DFT results

With rev-vdW-DF2, we obtain for CuO(iPr-amd) adsorbed on Cu(111) (iPr-amd: N,N'-diisopropylacetamidinate) a shortest bond between an Cu atom of the adsorbate and an Cu atom of the surface of 2.45 Å, a closest N(ads)–Cu(surf) contact of 2.03 Å, a closest O(ads)–Cu(surf) contact of 1.97 Å, a r_max(C–C), adsorbate-internal bonds of 1.54 Å, a length of the Cu–N bond in the adsorbed state of 1.86 Å and a maximum C-N bond length within the adsorbate of 1.48 Å.
Calculations on Cu(acac)2 adsorbed on Al-terminated θ-CuAl2(001) precovered with 5.5 CH3 per nm² (1.83 nm² cell, acac: acetylacetonate) with rev-vdW-DF2 (remark: a bond is so stretched that an adsorbate may be little more than its pieces; the layer rearranges into a higher form than its reference, and a lower one may exist) yield a shortest bond between an Cu atom of the adsorbate and an Cu atom of the surface of 2.39 Å, a closest Cu(ads)–Al(surf) contact of 2.46 Å, a closest C(ads)–Al(surf) contact of 2.11 Å, a closest O(ads)–Al(surf) contact of 1.79 Å, a r_max(C–C), adsorbate-internal bonds of 1.54 Å and a maximum C-O bond length within the adsorbate of 1.50 Å.